| Compound | Space group | Case | Theory | Remark | Result |
|---|---|---|---|---|---|
| monoclinic HfO2 | P21/c, monoclinic | N substituting for O (N_O), O site in a shell of 4 Hf, mean radius 2.20 Å, charge states 0 and -1 with net moments of 1 μB and 0 μB respectively, the 0 state being metastable | HSE06 | one charge is never the lowest (negative U); the host also self-traps holes; such barriers missed their lab check, and real ones can be far lower | Marcus barrier for hole capture in charge state -1 0.01 eV |
| diamond cubic Si | Fd-3m | S on Si's site next to interstitial Ni, net spin 1 μB at charge +1 and 0 μB at charge 0, in a metastable form at charge +1 | HSE06 | it has rearranged away from the named sites; such barriers missed their lab check, and real ones can be far lower | electron capture barrier from Marcus theory (initial charge state +1) 0.21 eV; Marcus barrier for hole capture in charge state 0 0.10 eV |